Calculated properties

formula & symmetry & system & method & remark & result \\
\hline
InGaAlAs$_3$ & Cc, no. 9 & - & HSE06 & - & computed minimum vertical band gap 1.459 eV \\
CaPdNiP2 & I-4m2 & +3.6% uniaxial strain along [001] & r²SCAN & without LO-TO splitting & highest Γ-point phonon frequency 354 1/cm \\
Cd2Zn2S3Se & Amm2 & - & r²SCAN & - & unit cell dimension a 3.990 angstrom; b 8.035 angstrom; lattice parameter c 11.54 angstrom; density ρ 4.766 g/cm³; mean nearest-neighbour distance 2.415 angstrom \\
PtPbF$_6$ & R$\bar{3}$, no. 148 & - & LDA & doubtful: it includes the strain energy of another functional's geometry & enthalpy of formation -1.95 eV per atom \\
body-centered cubic molybdenum & - & +3% axial strain along [001] at fixed cross-section & EAM (force field) & - & energy relative to the unstrained structure 18.81 meV per atom; uniaxial tensile stress (negative in compression) 12.31 GPa \\
Mo$_2$NbSb & P4$_2$/mmc, no. 131 & - & GGA-PBEsol & - & intrinsic resistivity at 300 K 17.7 uOhm cm \\
Cu2MnTiS2Se2 & Fmm2 & - & HSE06 & not the ground state & density ρ 4.404 g/cm³; mean nearest-neighbour distance 2.339 angstrom; unit cell dimension a 7.919 angstrom; b 7.909 angstrom; lattice parameter c 10.88 angstrom; mean bond length between the Mn site and its 4 nearest neighbours 2.500 angstrom \\
TaIrCu & Cmcm, no. 63 & - & r2SCAN+D3(BJ)-ATM & - & enthalpy of formation -0.44 eV per atom \\
ordered Hg$_{0.4}$Zn$_{0.6}$S$_{0.4}$Te$_{0.6}$ & Imm2, no. 44 & +1% uniaxial strain parallel to [100] & r²SCAN & - & longest Te–X distance (X = first-shell neighbor) 2.801 angstrom; mean transverse normal strain -0.313 % \\
Mg3Zr2 & R-3m & - & LDA & - & DOS within ~0.2 eV of E$_F$ 0.844 states/eV per atom \\
MgScPt & I4mm, no. 107 & with the lattice vectors of MgScNi & optPBE-vdW & without LO-TO splitting & highest Γ-point phonon frequency 306 1/cm \\
HfRhPt & P63/mmc & - & HSE06 & - & bulk elastic modulus 220 GPa \\
Ag2CuGaF6 & C2/m & - & PBEsol+D3(BJ) & without LO-TO splitting & highest Γ-point phonon frequency 572 1/cm \\
Rh$_2$IrAl$_3$ & P4/mmm, no. 123 & - & LAK & - & DOS within ~0.2 eV of E$_F$ 0.232 states/eV per atom \\
FrCsAgGaCl$_6$ & F$\bar{4}$3m, no. 216 & with the lattice vectors of FrCsAgInCl$_6$ & PBEsol+SOC & - & computed minimum vertical band gap 0.850 eV \\
wurtzite zinc monoxide & P6$_3$mc, no. 186 & biaxial ε$_∥$ = +1.2%, (10$\bar{1}$0) plane & r2SCAN+D4 & - & energy relative to the unstrained structure 1.868 meV per atom; mean in-plane normal stress in the tension-positive convention 2.218 GPa \\
MgIn2GeN4 & I-42m & -0.5% biaxial strain in the (100) plane & PET-OMAD-S (machine-learned potential) & without LO-TO splitting & highest Γ-point phonon frequency 669 1/cm \\
InSbSe3 & Cmc21 & -3% uniaxial strain along [100] & r2SCAN+D3(BJ) & - & energy relative to the unstrained structure 6.037 meV per atom; uniaxial tensile stress (negative in compression) -2.457 GPa \\
ScInGaN$_3$ & P3m1, no. 156 & under 6 GPa pressure & r²SCAN & - & computed VBM–CBM gap 2.11 eV \\
wurtzite ZnSe & P63mc & +5.4% shear strain between [11-20] and [1-100] & GGA-PBEsol & - & energy relative to the unstrained structure 5.567 meV per atom; shearing stress (τ) 1.473 GPa \\
Ti4MoPd & P4/mmm & - & EAM (force field) & doubtful: the cell is unstable against strain in DFT & elastic stiffness coefficient c$_{44}$ 87.37 GPa; ν$_H$ 0.350; longitudinal wave speed c$_L$ in a polycrystal 5.695 km/s; polycrystalline transverse sound velocity 2.733 km/s; Θ$_D$ (elastic) 356.1 K \\
CsInTe$_2$ & I$\bar{4}$m2, no. 119 & - & GGA-PBEsol & - & effective mass of electrons 0.13 m_e \\
La$_4$N$_2$S$_3$ & C2/c, no. 15 & - & r²SCAN & - & frequency of the lowest Γ-point optical mode (negative values denote imaginary frequencies) 69.45 1/cm \\
half-Heusler LaPtBi & F-43m & - & PET-OMAD-S (machine-learned potential) & without LO-TO splitting & highest Γ-point phonon frequency 126 1/cm \\
gallium monosulfide & C2/m, no. 12 & - & rVV10 & - & frequency of the lowest Γ-point optical mode (negative values denote imaginary frequencies) 64.13 1/cm \\
YGa3 & Pm-3m & - & HSEsol & - & DOS within ~0.2 eV of E$_F$ 0.369 states/eV per atom; mean Fermi velocity ⟨v$_F$⟩ 7.838 10⁵ m/s \\
Ag$_2$HgGeS$_2$TeSe & P1, no. 1 & with the lattice vectors of Ag$_2$HgSnS$_2$TeSe & GGA-PBEsol & - & frequency of the lowest Γ-point optical mode (negative values denote imaginary frequencies) 26.92 1/cm \\
HfTiN$_2$S & I4mm, no. 107 & biaxial ε$_∥$ = -0.5%, (001) plane & LDA & - & energy relative to the unstrained structure 0.631 meV per atom; mean in-plane normal stress in the tension-positive convention -1.127 GPa \\
B$_8$As$_7$P & P3m1, no. 156 & - & LDA & - & effective mass of electrons 0.31 m_e \\
Ba$_4$AsCl$_5$ & Immm, no. 71 & - & HSE06 & - & computed VBM–CBM gap 2.32 eV \\
Ti2ZnGe3 & Amm2 & +1% biaxial strain in the (100) plane & LDA & - & DOS within ~0.2 eV of E$_F$ 0.520 states/eV per atom \\
Ca2ZnO3 & Cc & - & r²SCAN & - & atomic volume 15.3 Å³/atom \\